Sr₂NaLaIr [P4/mmm] was studied in PET-MAD-S 1.6 (machine-learned potential), where its elastic tensor component C44 equals 13.97 GPa, its Voigt-Reuss-Hill Poisson ratio ν_VRH equals 0.294, its longitudinal wave velocity of the polycrystalline aggregate equals 3.404 km s⁻¹, its shear sound speed (polycrystalline) equals 1.838 km s⁻¹ and its Debye temperature (elastic) equals 179.4 K.
Within PET-OMAD-S (machine-learned potential), BeCd2ZnSe4 [R3m] is found to have an elastic tensor component C44 of 18.06 GPa, a Voigt-Reuss-Hill Poisson ratio ν_VRH of 0.339, a longitudinal wave velocity of the polycrystalline aggregate of 3.976 km s⁻¹, a shear sound speed (polycrystalline) of 1.962 km s⁻¹ and a Debye temperature (elastic) of 228.2 K.
Within EAM (force field), TaPt [P4/nmm] (remark: doubtful: it relaxed to a cell whose proportions differ from the given one's by over 8%) is found to have an elastic tensor component C44 of 78.21 GPa and a Voigt-Reuss-Hill Poisson ratio ν_VRH of 0.392.
RhCu₂Al₄ [R3̄m] was studied in SevenNet-l3i5 (machine-learned potential), where its elastic tensor component C44 equals 22.62 GPa, its Voigt-Reuss-Hill Poisson ratio ν_VRH equals 0.395, its longitudinal wave velocity of the polycrystalline aggregate equals 5.239 km s⁻¹, its shear sound speed (polycrystalline) equals 2.185 km s⁻¹ and its Debye temperature (elastic) equals 301.3 K.
Within PET-OMAD-S (machine-learned potential), RbLi2PBr6 [R-3] is found to have an elastic tensor component C44 of 4.52 GPa, a Voigt-Reuss-Hill Poisson ratio ν_VRH of 0.271, a longitudinal wave velocity of the polycrystalline aggregate of 2.660 km s⁻¹, a shear sound speed (polycrystalline) of 1.492 km s⁻¹ and a Debye temperature (elastic) of 158.1 K.
Within PET-MAD-S 1.6 (machine-learned potential), BaZn₂InSn [I4̄m2] is found to have an elastic tensor component C44 of 40.80 GPa, a Voigt-Reuss-Hill Poisson ratio ν_VRH of 0.225, a longitudinal wave velocity of the polycrystalline aggregate of 3.585 km s⁻¹, a shear sound speed (polycrystalline) of 2.135 km s⁻¹ and a Debye temperature (elastic) of 240.1 K.
TiVSi [P4/nmm] was studied in MACE-MPA-0 (machine-learned potential) (remark: doubtful: the cell is unstable against strain in DFT), where its elastic tensor component C44 equals 96.22 GPa and its Voigt-Reuss-Hill Poisson ratio ν_VRH equals 0.330.
Within MACE-MPA-0 (machine-learned potential), Mg2WCu3 [P4/mmm] is found to have an elastic tensor component C44 of 77.53 GPa, a Voigt-Reuss-Hill Poisson ratio ν_VRH of 0.323, a longitudinal wave velocity of the polycrystalline aggregate of 4.665 km s⁻¹, a shear sound speed (polycrystalline) of 2.385 km s⁻¹ and a Debye temperature (elastic) of 325.3 K.
Within PET-OMat-S (machine-learned potential), InGa₅AlAs₇ [R3m] is found to have an elastic tensor component C44 of 31.29 GPa, a Voigt-Reuss-Hill Poisson ratio ν_VRH of 0.248, a Vickers hardness (empirical model) of 5.283 GPa, a longitudinal wave velocity of the polycrystalline aggregate of 4.618 km s⁻¹, a shear sound speed (polycrystalline) of 2.673 km s⁻¹ and a Debye temperature (elastic) of 303.8 K.
Within PET-OMat-S (machine-learned potential), Sr₂BN₂Cl [R3̄m] is found to have an elastic tensor component C44 of 10.15 GPa, a Voigt-Reuss-Hill Poisson ratio ν_VRH of 0.332, a longitudinal wave velocity of the polycrystalline aggregate of 4.554 km s⁻¹, a shear sound speed (polycrystalline) of 2.285 km s⁻¹ and a Debye temperature (elastic) of 275.8 K.
Within PET-OMat-S (machine-learned potential), Nb₂WMo₂ [I4/mmm] is found to have an elastic tensor component C44 of 61.21 GPa, a Voigt-Reuss-Hill Poisson ratio ν_VRH of 0.348, a longitudinal wave velocity of the polycrystalline aggregate of 5.428 km s⁻¹, a shear sound speed (polycrystalline) of 2.620 km s⁻¹ and a Debye temperature (elastic) of 342.4 K.
Within PET-OMat-S+D3(BJ) (machine-learned potential), BeZnSn₂As₄ [I4̄] is found to have an elastic tensor component C44 of 45.13 GPa, a Voigt-Reuss-Hill Poisson ratio ν_VRH of 0.271, a longitudinal wave velocity of the polycrystalline aggregate of 4.457 km s⁻¹, a shear sound speed (polycrystalline) of 2.498 km s⁻¹ and a Debye temperature (elastic) of 289.1 K.
Within PET-OMAD-S (machine-learned potential), ZrTi₂RuN₄ [R3m] is found to have an elastic tensor component C44 of 173.6 GPa, a Voigt-Reuss-Hill Poisson ratio ν_VRH of 0.270, a longitudinal wave velocity of the polycrystalline aggregate of 7.893 km s⁻¹, a shear sound speed (polycrystalline) of 4.431 km s⁻¹ and a Debye temperature (elastic) of 683.1 K.
Within MACE-MPA-0 (machine-learned potential), La₂Co₂SnSi [P4mm] is found to have an elastic tensor component C44 of 20.61 GPa, a Voigt-Reuss-Hill Poisson ratio ν_VRH of 0.282, a longitudinal wave velocity of the polycrystalline aggregate of 3.747 km s⁻¹, a shear sound speed (polycrystalline) of 2.064 km s⁻¹ and a Debye temperature (elastic) of 245.2 K.
Within PET-OMat-S (machine-learned potential), LaRhAu₂ [I4/mmm] is found to have an elastic tensor component C44 of 47.63 GPa and a Voigt-Reuss-Hill Poisson ratio ν_VRH of 0.360.
Within HSE06, VMo₃ [Fm3̄m] is found to have an elastic tensor component C44 of 84.74 GPa, a Voigt-Reuss-Hill Poisson ratio ν_VRH of 0.319, a longitudinal wave velocity of the polycrystalline aggregate of 6.656 km s⁻¹, a shear sound speed (polycrystalline) of 3.435 km s⁻¹ and a Debye temperature (elastic) of 466.8 K.
Within PET-OMat-S (machine-learned potential), HfNb₂VN₄ [P3m1] is found to have an elastic tensor component C44 of 103.2 GPa, a Voigt-Reuss-Hill Poisson ratio ν_VRH of 0.298, a longitudinal wave velocity of the polycrystalline aggregate of 7.161 km s⁻¹, a shear sound speed (polycrystalline) of 3.839 km s⁻¹ and a Debye temperature (elastic) of 582.1 K.
In₆AsSb₅ [P3m1] was studied in PBEsol, where its elastic tensor component C44 equals 18.35 GPa, its Voigt-Reuss-Hill Poisson ratio ν_VRH equals 0.298, its Vickers hardness (empirical model) equals 3.104 GPa, its longitudinal wave velocity of the polycrystalline aggregate equals 3.553 km s⁻¹, its shear sound speed (polycrystalline) equals 1.906 km s⁻¹ and its Debye temperature (elastic) equals 196.4 K.
Within MACE-MPA-0 (machine-learned potential), CaIn₂SnO₆ [R3] is found to have an elastic tensor component C44 of 56.80 GPa, a Voigt-Reuss-Hill Poisson ratio ν_VRH of 0.313, a longitudinal wave velocity of the polycrystalline aggregate of 5.964 km s⁻¹, a shear sound speed (polycrystalline) of 3.113 km s⁻¹ and a Debye temperature (elastic) of 435.5 K.
YAlH₆ [R3̄m] was studied in PET-MAD-S 1.6 (machine-learned potential), where its elastic tensor component C44 equals 11.95 GPa and its Voigt-Reuss-Hill Poisson ratio ν_VRH equals 0.273.
Within PET-OMAD-S+D3(BJ) (machine-learned potential), Ga₂SiS [I4̄2d] is found to have an elastic tensor component C44 of 43.03 GPa, a Voigt-Reuss-Hill Poisson ratio ν_VRH of 0.290, a longitudinal wave velocity of the polycrystalline aggregate of 5.300 km s⁻¹, a shear sound speed (polycrystalline) of 2.884 km s⁻¹ and a Debye temperature (elastic) of 349.0 K.
Ca₂AsCl [P4/mmm] was studied in PET-MAD-S 1.6 (machine-learned potential), where its elastic tensor component C44 equals 27.44 GPa, its Voigt-Reuss-Hill Poisson ratio ν_VRH equals 0.193, its longitudinal wave velocity of the polycrystalline aggregate equals 5.375 km s⁻¹, its shear sound speed (polycrystalline) equals 3.316 km s⁻¹ and its Debye temperature (elastic) equals 368.6 K.
Within MACE-MPA-0 (machine-learned potential), Ca₃AgIn₂ [P4/mmm] is found to have an elastic tensor component C44 of 26.73 GPa, a Voigt-Reuss-Hill Poisson ratio ν_VRH of 0.253, a longitudinal wave velocity of the polycrystalline aggregate of 3.499 km s⁻¹, a shear sound speed (polycrystalline) of 2.011 km s⁻¹ and a Debye temperature (elastic) of 219.2 K.
In₂Ga₃P₄As [R3m] was studied in PET-OMat-S (machine-learned potential), where its elastic tensor component C44 equals 32.09 GPa, its Voigt-Reuss-Hill Poisson ratio ν_VRH equals 0.259, its Vickers hardness (empirical model) equals 5.470 GPa, its longitudinal wave velocity of the polycrystalline aggregate equals 4.986 km s⁻¹, its shear sound speed (polycrystalline) equals 2.844 km s⁻¹ and its Debye temperature (elastic) equals 327.9 K.
Within MACE-MPA-0 (machine-learned potential), BaNiGe [P4/nmm] is found to have an elastic tensor component C44 of 9.50 GPa, a Voigt-Reuss-Hill Poisson ratio ν_VRH of 0.245, a longitudinal wave velocity of the polycrystalline aggregate of 2.805 km s⁻¹, a shear sound speed (polycrystalline) of 1.630 km s⁻¹ and a Debye temperature (elastic) of 176.3 K.
Zn₄Bi₂IBr [I4̄] was studied in PBEsol, where its elastic tensor component C44 equals 14.59 GPa, its Voigt-Reuss-Hill Poisson ratio ν_VRH equals 0.335, its longitudinal wave velocity of the polycrystalline aggregate equals 2.733 km s⁻¹, its shear sound speed (polycrystalline) equals 1.361 km s⁻¹ and its Debye temperature (elastic) equals 145.7 K.
Sn₃Ge₈Si [P3m1] was studied in LDA, where its elastic tensor component C44 equals 29.55 GPa, its Voigt-Reuss-Hill Poisson ratio ν_VRH equals 0.278, its Vickers hardness (empirical model) equals 4.975 GPa, its longitudinal wave velocity of the polycrystalline aggregate equals 4.486 km s⁻¹, its shear sound speed (polycrystalline) equals 2.486 km s⁻¹ and its Debye temperature (elastic) equals 281.8 K.
Sr₂LaSi₆ [P6/mmm] was studied in PET-OMat-S (machine-learned potential), where its elastic tensor component C44 equals 38.51 GPa and its Voigt-Reuss-Hill Poisson ratio ν_VRH equals 0.394.
Fe₂SnGe [Fm3̄m] was studied in PBEsol, where its elastic tensor component C44 equals 5.87 GPa and its Voigt-Reuss-Hill Poisson ratio ν_VRH equals 0.435.
Cs₄TlCl₅ [I4] was studied in SevenNet-l3i5+D3(BJ) (machine-learned potential), where its elastic tensor component C44 equals 2.08 GPa, its Voigt-Reuss-Hill Poisson ratio ν_VRH equals 0.304, its longitudinal wave velocity of the polycrystalline aggregate equals 2.211 km s⁻¹, its shear sound speed (polycrystalline) equals 1.173 km s⁻¹ and its Debye temperature (elastic) equals 114.0 K.
Within PET-MAD-S 1.6 (machine-learned potential), LaPdAsF [P4/nmm] (remark: doubtful: it relaxed to a cell whose proportions differ from the given one's by over 8%) is found to have an elastic tensor component C44 of 56.40 GPa, a Voigt-Reuss-Hill Poisson ratio ν_VRH of 0.324, a longitudinal wave velocity of the polycrystalline aggregate of 4.356 km s⁻¹, a shear sound speed (polycrystalline) of 2.223 km s⁻¹ and a Debye temperature (elastic) of 282.6 K.
CaSn₂S₃ [I4/mmm] was studied in PET-OMAD-S (machine-learned potential), where its elastic tensor component C44 equals 10.07 GPa, its Voigt-Reuss-Hill Poisson ratio ν_VRH equals 0.313, its longitudinal wave velocity of the polycrystalline aggregate equals 4.554 km s⁻¹, its shear sound speed (polycrystalline) equals 2.375 km s⁻¹ and its Debye temperature (elastic) equals 276.6 K.